Task: estimate the r2SCAN+rVV10+SOC result for a neutral Ru vacancy (site 2 of 3) in WMoRu4Ir2 (Amm2) (32-atom cell, from the pure elements) (remark: doubtful: it includes the strain energy of another functional's geometry).
Answer: formation energy 3.03 eV

Task: estimate the HSE06 result for a neutral tellurium monovacancy (V_Te) (site 1 of 2) in tetragonal Sc4SbTe3 (I4/mmm) (32-site supercell, all Δμ = 0 relative to the elemental phases) (remark: doubtful: it includes the strain energy of another functional's geometry).
Answer: formation energy 3.59 eV

Q: What does PET-MAD-S 1.6 (machine-learned potential) give for a neutral N interstitial in Nb7Mo5 (Cmmm) (24-atom cell, Mo-rich)?
A: The formation energy is -2.08 eV.

Task: estimate the rVV10 result for a neutral selenium monovacancy (V_Se) (site 1 of 5) in trigonal In7GaTe3Se5 (P3m1) (48-site supercell, all Δμ = 0 relative to the elemental phases).
Answer: formation energy 2.28 eV

Task: estimate the SOGGA result for a neutral silver interstitial (Ag_i) in cubic Ag9In4 (P-43m) (Ag-rich environment, 52 atoms per supercell) (remark: doubtful).
Answer: formation energy 1.50 eV

Q: What does r2SCAN+SOC give for a neutral tantalum monovacancy (V_Ta) (3-fold site) in hexagonal Ta3GaC2 (P63/mmc) (48-site supercell, all Δμ = 0 relative to the elemental phases) (remark: doubtful: it includes the strain energy of another functional's geometry)?
A: The formation energy is 3.08 eV.

Q: What does SOGGA11 give for a neutral Mo vacancy in Ni2Mo3O8 (P63mc) (26-atom cell, from the pure elements) (remark: doubtful: it includes the strain energy of another functional's geometry)?
A: The formation energy is 3.36 eV.

Q: What does HSE06 give for a neutral N interstitial in Sc3InAl2N6 (Pmmm) (48-atom cell, from the pure elements) (remark: doubtful: it includes the strain energy of another functional's geometry)?
A: The formation energy is 2.92 eV.

Task: estimate the MACE-MPA-0 (machine-learned potential) result for a neutral lutetium monovacancy (V_Lu) in cubic Cs2LuAgCl6 (Fm-3m) (40-site supercell, all Δμ = 0 relative to the elemental phases).
Answer: formation energy 9.12 eV

Q: What does r2SCAN+rVV10 give for a neutral Ag vacancy (site 1 of 2) in BaAg2GeSSe3 (P1) (32-atom cell, from the pure elements) (remark: doubtful: it includes the strain energy of another functional's geometry)?
A: The formation energy is 0.47 eV.

Task: estimate the PBEsol result for a neutral N vacancy (next to 4 Sc and 2 Zr) in Sc3ZrN4 (Cmmm) (32-atom cell, from the pure elements).
Answer: formation energy 4.13 eV

Task: estimate the PBEsol result for a neutral titanium monovacancy (V_Ti) in tetragonal Ti2Ru3IrAl2 (P4/mmm) (32-site supercell, all Δμ = 0 relative to the elemental phases).
Answer: formation energy 5.12 eV

Task: estimate the rVV10 result for a neutral selenium monovacancy (V_Se) in triclinic Re2SeTe3 (P-1) (36-site supercell, all Δμ = 0 relative to the elemental phases).
Answer: formation energy 3.21 eV

Task: estimate the SG4 result for a neutral magnesium monovacancy (V_Mg) (site 2 of 3) in monoclinic Mg5Ag5Zn2 (C2/m) (36-site supercell, all Δμ = 0 relative to the elemental phases) (remark: doubtful: it includes the strain energy of another functional's geometry).
Answer: formation energy 1.21 eV

Q: What does r2SCAN give for a neutral oxygen monovacancy (V_O) (next to 1 Si and 3 Zn) in orthorhombic MgZn3Si2O8 (Imm2) (28-site supercell, all Δμ = 0 relative to the elemental phases)?
A: The formation energy is 4.85 eV.

Task: estimate the vdW-DF-C09 result for a neutral sulfur antisite on the tellurium site (S_Te) in trigonal ZrPtS3Te (P3m1) (24-site supercell, all Δμ = 0 relative to the elemental phases) (remark: doubtful: it includes the strain energy of another functional's geometry).
Answer: formation energy -0.87 eV

Q: What does SevenNet-l3i5 (machine-learned potential) give for a neutral tantalum monovacancy (V_Ta) (site 2 of 3) in monoclinic ZrTa5Mo6 (C2/m) (24-site supercell, all Δμ = 0 relative to the elemental phases)?
A: The formation energy is 3.41 eV.

Q: What does PET-OMAD-S (machine-learned potential) give for a neutral Pt interstitial in Ba2IrPt3Ge4 (P-4m2) (30-atom cell, from the pure elements)?
A: The formation energy is 1.54 eV.

Q: What does PBEsol give for a neutral Ta vacancy (next to 8 Nb and 6 Ta) in Ta5Nb4Pd (P4/mmm) (40-atom cell, from the pure elements)?
A: The formation energy is 3.24 eV.

Task: estimate the MACE-MPA-0 (machine-learned potential) result for a neutral magnesium monovacancy (V_Mg) (next to 2 La, 10 Mg and 2 Sc) in tetragonal Mg6LaSc (P4/mmm) (32-site supercell, all Δμ = 0 relative to the elemental phases).
Answer: formation energy 0.87 eV

Q: What does r2SCAN give for a neutral Hg-on-Sr antisite in SrHgO2 (R-3m) (28-atom cell, from the pure elements) (remark: doubtful: it includes the strain energy of another functional's geometry)?
A: The formation energy is 6.33 eV.

Q: What does r2SCAN give for a neutral oxygen interstitial (O_i) in rhombohedral ZnBi2MnO6 (R3) (30-site supercell, all Δμ = 0 relative to the elemental phases)?
A: The formation energy is 1.29 eV.

Task: estimate the LDA result for a neutral Ge-on-Ti antisite in Ti2CGe (R-3m) (28-atom cell, from the pure elements) (remark: doubtful: it includes the strain energy of another functional's geometry).
Answer: formation energy 3.73 eV

Q: What does PBEsol give for a neutral mercury monovacancy (V_Hg) (site 2 of 2) in triclinic PbCd2Hg2Se5 (P1) (30-site supercell, all Δμ = 0 relative to the elemental phases)?
A: The formation energy is 1.73 eV.

Task: estimate the r2SCAN result for a neutral silver monovacancy (V_Ag) in tetragonal MgPd2Ag (P4/mmm) (32-site supercell, all Δμ = 0 relative to the elemental phases).
Answer: formation energy 1.52 eV

Q: What does PBEsol give for a neutral gallium monovacancy (V_Ga) (site 1 of 3) in tetragonal Ba2MgZn3Ga4 (P-4m2) (30-site supercell, all Δμ = 0 relative to the elemental phases)?
A: The formation energy is 1.12 eV.

Q: What does HSE06 give for a neutral cobalt monovacancy (V_Co) in monoclinic Sc2Co2Si (C2/m) (35-site supercell, all Δμ = 0 relative to the elemental phases) (remark: doubtful: it includes the strain energy of another functional's geometry)?
A: The formation energy is 0.78 eV.

Q: What does MS1 give for a neutral titanium antisite on the zirconium site (Ti_Zr) (site 1 of 2) in triclinic Zr4Ti3N7 (P-1) (28-site supercell, all Δμ = 0 relative to the elemental phases) (remark: doubtful: it includes the strain energy of another functional's geometry)?
A: The formation energy is 0.14 eV.

Q: What does MS-PBEl give for a neutral molybdenum monovacancy (V_Mo) (site 2 of 2) in tetragonal W3Mo4 (I4/mmm) (Mo-rich environment, 35 atoms per supercell) (remark: doubtful: it includes the strain energy of another functional's geometry)?
A: The formation energy is 3.51 eV.

Task: estimate the r2SCAN result for a neutral copper antisite on the aluminum site (Cu_Al) in tetragonal Pt3CuAl2 (P4/mmm) (24-site supercell, all Δμ = 0 relative to the elemental phases).
Answer: formation energy 1.08 eV

Task: estimate the PBEsol result for a neutral ruthenium monovacancy (V_Ru) (site 1 of 3) in tetragonal La2Ru3CoGa4 (P-4m2) (30-site supercell, all Δμ = 0 relative to the elemental phases).
Answer: formation energy 0.14 eV

Task: estimate the r2SCAN result for a neutral tantalum antisite on the copper site (Ta_Cu) in tetragonal TaPt9Cu2 (P4/mmm) (24-site supercell, all Δμ = 0 relative to the elemental phases).
Answer: formation energy -2.92 eV